Computed values

Q: What does HSE06 give for Na5 O5 Sb1 [C2/m]?
A: The calculated band gap is 3.4 eV.

Q: What does HSE06 give for Mo1 Ta1(100) [P4/nmm] (thickness t = 9.6 Å)?
A: The calculated band gap is 0.0 eV.

Task: estimate the PBEsol result for Y2NBi [P4/nmm].
Answer: calculated band gap 0.0 eV

Task: estimate the HSE06 result for Nb2 Ta1(001) [I4/mmm] (thickness t = 19.7 Å).
Answer: calculated band gap 0.0 eV

Q: What does r2SCAN give for Au1 Ba1 Mg2(112̄0) [R3m] (thickness t = 7.2 Å)?
A: The calculated band gap is 0.0 eV.

Q: What does HSE06 give for the (110) surface of TlCuZrSe3 [Cmcm] (11.0 Å film)?
A: The calculated band gap is 1.6 eV.

Q: What does HSE06 give for B4 Mn3(100) [Immm] (thickness t = 7.3 Å)?
A: The calculated band gap is 0.0 eV.
In the lab, bulk B4 Mn3 (Immm) shows a band gap of 0 eV (metallic, no gap).

Q: What does r2SCAN give for Ag1 Ba1 Bi1 S3(100) [P2₁/m] (thickness t = 8.2 Å)?
A: The calculated band gap is 0.4 eV.